Crystal, Case, Method, Remark, Result
Ta(110) on LaAlO3(10−10) (rhombohedral perovskite structure), -, r2SCAN+rVV10 with HSE06 band edges, the interface didn't stay intact, electron Schottky barrier 1.36 eV
AlAs(001)–ScGa₂ interface, -, DFT (r2SCAN), -, interfacial energy 0.56 J m-2
Pnma YScO3(110) on Pmc21 AlInN2(010) [wurtzite (10-10)], -, r2SCAN+rVV10, -, W_sep 1.63 J m-2; minimum distance across the interface d_min 2.09 Å; interfacial dipole -0.27 eV
"I-42d ZnSnP2(110) on P-4m2 AlGaAs2(112) [zincblende (110)], fit 3", -, r2SCAN+rVV10 with dielectric-dependent hybrid r2SCAN band edges, not checked against measurements, VBO (ZnSnP₂ − AlGaAs₂) -0.01 eV; CBO (ZnSnP₂ − AlGaAs₂) -0.09 eV
hexagonal Zr(0001) deposited on trigonal SrMg₂As₂(0001), -, r2SCAN+rVV10, this method failed a lab check: work of separation, W_sep 1.59 J m-2
In in place of Ga at the interface of NiAl(001) on GaAs(001), 1.56×10¹⁴ per cm², DFT (r2SCAN), an idealized interface; this method failed its lab check on Si and Ge, "Schottky barrier height for electrons, φ_Bn 0.46 eV; SBH for holes 0.50 eV"
Ho on ZnS(001), -, DFT (r2SCAN), -, interfacial energy -3.42 J m-2
orthorhombic Sb₂S₃(100)/cubic IrP₃(110) stack, -, r2SCAN+rVV10 with HSE06 band edges, -, VBO (Sb₂S₃ − IrP₃) -1.45 eV; CBO (Sb₂S₃ − IrP₃) -0.36 eV
orthorhombic SrN₆(113)/orthorhombic Gd₃NbO₇(111) stack, -, r2SCAN+rVV10 with HSE06 band edges, 4f levels left out, VBO (SrN₆ − Gd₃NbO₇) 0.93 eV; CBO (SrN₆ − Gd₃NbO₇) 1.59 eV
CaB₂N₂H₁₀ in bilayer form, -, r2SCAN+rVV10, this method failed a lab check: normal stiffness, normal stiffness K_n 74.0 GPa/nm
Ni(111)/AlF₃(011̄2), -, r2SCAN+rVV10, -, interfacial distance 2.06 Å
CdSe/Al0.8125Ga0.1875Sb on GaSb(110), -, HSE06 + spin-orbit coupling, this method failed a lab check: barrier for electrons, CBO (Al₀.₈₁₂₅Ga₀.₁₈₇₅Sb − CdSe) 1.259 eV
P63/mmc Tc(10-10) on Pbam Ti9Se2(010), -, r2SCAN+rVV10, -, W_sep 3.31 J m-2; minimum distance across the interface d_min 2.39 Å; contact potential 0.55 eV
hexagonal NbB₂(0001) deposited on hexagonal Hf₅Ge₃(0001), -, r2SCAN+rVV10, -, W_sep 4.80 J m-2; minimum distance across the interface d_min 2.30 Å; contact potential 3.36 eV
orthorhombic YF₃(010) deposited on cubic La₂Hf₂O₇(110), -, r2SCAN+rVV10, -, W_sep 0.73 J m-2; minimum distance across the interface d_min 2.18 Å; interfacial dipole 0.84 eV
P-62m Pd2Ge(10-10) on P21/m HfS3(001), -, r2SCAN+rVV10, -, minimum distance across the interface d_min 2.39 Å; interfacial dipole -0.66 eV
Li(110)/CaF₂(111), -, r2SCAN+rVV10 with HSE06 band edges, -, electron Schottky barrier 1.78 eV
cubic LiBr(100) deposited on orthorhombic GeS(001), -, r2SCAN+rVV10, -, W_sep 0.15 J m-2; minimum distance across the interface d_min 2.98 Å; interfacial dipole 0.03 eV
In-for-Ge/Si substitution at the NiSi₀.₅Ge₀.₅(010)/Si₀.₅Ge₀.₅(001) heterointerface, 1.62×10¹⁴ cm⁻², hybrid DFT (HSE06), an idealized interface; the same calculation in r2SCAN failed its lab check, energy of segregation to the interface from within Si₀.₅Ge₀.₅ -1.14 eV; energy of segregation to the interface from within NiSi₀.₅Ge₀.₅ -0.20 eV; E(dopant in NiSi₀.₅Ge₀.₅) − E(dopant in Si₀.₅Ge₀.₅) -0.94 eV; ΔSBH for electrons (doped − undoped) 0.05 eV
hexagonal NiAs(101̄1) deposited on orthorhombic Rb₂PtS₂(011), -, r2SCAN+rVV10, this method failed a lab check: work of separation, W_sep 0.83 J m-2
hexagonal Tb(0001)/hexagonal CuScO₂(101̄0) contact, -, r2SCAN+rVV10 with HSE06 band edges, this method failed a lab check: a barrier's change between two metals on one substrate; 4f levels left out, electron Schottky barrier 1.60 eV; hole Schottky barrier 2.05 eV
I-42d AgInS2(110) on F-43m BeTe(110), -, r2SCAN+rVV10 with HSE06 band edges, not checked against measurements, VBO (AgInS₂ − BeTe) -0.86 eV; CBO (AgInS₂ − BeTe) -1.79 eV
CoSi on β-Ga2O3(001), -, DFT (r2SCAN), -, interfacial energy 1.81 J m-2
"interface of Al₀.₁₈₇₅Ga₀.₈₁₂₅N with GaN, (0001) orientation, at the in-plane lattice constant of Al₀.₀₆₂₅Ga₀.₉₃₇₅N", -, HSE06 + spin-orbit coupling, -, CBO (GaN − Al₀.₁₈₇₅Ga₀.₈₁₂₅N) -0.207 eV; calculated band gap of Al₀.₁₈₇₅Ga₀.₈₁₂₅N 3.585 eV; calculated band gap of GaN 3.231 eV
a-Hf₀.₇Y₀.₃O₁.₈₅ in contact with 4H-SiC, -, dielectric-dependent PBE0, a learned potential made the glass, calculated insulator bandgap E_g 6.188 eV
Ir(001)/rutile-type SiO₂(100), -, r2SCAN+rVV10 with HSE06 band edges, -, electron Schottky barrier 3.35 eV
hexagonal MoN(112̄0)/cubic Mg₂GeO₄(111) contact, -, r2SCAN+rVV10 with HSE06 band edges, this method failed a lab check: a barrier's change between two metals on one substrate, electron Schottky barrier 0.32 eV; hole Schottky barrier 4.93 eV
GaAs(110)–YIn interface, -, r2SCAN with HSE06 band edges, this method failed its lab check, electron Schottky barrier 0.46 eV; hole Schottky barrier 0.76 eV
cubic ZnSe(111)A deposited on hexagonal SrIn₂P₂(0001), -, r2SCAN+rVV10, -, W_sep 1.09 J m-2; minimum distance across the interface d_min 2.61 Å; interfacial dipole 0.47 eV
film of crystalline NbRe on a-ZrO₂, -, r2SCAN with HSE06 band edges, a learned potential made the glass; doubtful, hole Schottky barrier 3.923 eV
film of Zr₃Ir on a-HfO₂, -, DFT (r2SCAN), a learned potential made the glass; this method failed a lab check: effective work function on HfO₂, WF_eff 3.517 eV
a-Si₀.₉Pr₀.₁O₁.₉₅ in contact with GaN, -, dielectric-dependent PBE0, a learned potential made the glass; 4f levels left out, calculated insulator bandgap E_g 8.872 eV